Calculated properties

When tetragonal Cu2Sc [I4/mmm] is calculated with r2SCAN+rVV10, the volume is 14.7 A^3/atom.
When tetragonal AgLuSSe [I4_1md] is calculated with r²SCAN, the ρ is 7.33 g/cm^3, the energy relative to the most stable decomposition products is 55 meV atom⁻¹ and the cohesive energy is 4.57 eV atom⁻¹.
We ran r²SCAN on trigonal O12Rb2TeW3 [P31c] and found that its enthalpy of formation is -2.17 eV atom⁻¹.
When monoclinic LiP2 [C2/m] (temperature: 300) is calculated with Boltzmann equation in PET-MAD, on a structure that the potential relaxed and DFT didn't, the coherence (tunnelling) conductivity normalised to total κL at 300 K (BTE, MLIP force constants) is 3 %, the four-phonon scattering fraction for heat-carrying phonons at 300 K (BTE, MLIP) is 13 % and the κ-weighted median phonon MFP (MLIP, BTE, 300 K) is 32.5 nm.
When KBr2F [Pmc21] (gap: HSE06, wavelength: 589, thickness: 500) is calculated with an independent-particle absorption spectrum (r2SCAN, shifted to HSE06's gap), the computed energy of the absorption threshold above the fundamental gap is 0.75 eV, the 589 nm refractive index is 1.85 and the optical anisotropy Δn (589 nm) is 0.476.
We ran r²SCAN on hexagonal InPt2Y [P6_3/mmc] and found that its volume is 20.2 A^3/atom.
We ran r²SCAN on monoclinic Cu5GaZn4 [C2/m] and found that its enthalpy of formation is -0.11 eV atom⁻¹.
When cubic Na3S4Sb is calculated with r2SCAN, of the electrons alone, at long wavelengths, the birefringence is 0.000 and the refraction index is 2.116.
When hexagonal Mo3P2Si [P-6m2] (wavelength: 633, thickness: 10) is calculated with r²SCAN, the smallest principal value of ħω_p is 4.53 eV, the 633 nm reflectivity is 39 %, the plasmonic quality factor −ε1/ε2 at 633 nm is 0.00, the lightness L* is 72, the redness (a*) is -2 and the b* (yellowness/blueness) is -3.
We ran r²SCAN on hexagonal Ba2BiCaP [P-6m2] and found that its ρ is 4.85 g/cm^3 and its cohesive energy is 3.41 eV atom⁻¹.
We ran r2SCAN+rVV10 on orthorhombic CsF6HfNa [Pnma] (remark: without LO-TO splitting) and found that its highest Γ-point phonon frequency is 597 cm-1.
We ran r2SCAN+rVV10 with independent particles and HSE06's gap, at 589 nm on tetragonal CsInTe2 [I4/mcm] (gap: HSE06, wavelength: 589, thickness: 500) and found that its refractive index at 589 nm (for photon energies below the direct gap) is 2.76 and its optical birefringence at λ = 589 nm (provided ħω is below the direct bandgap) is 0.302.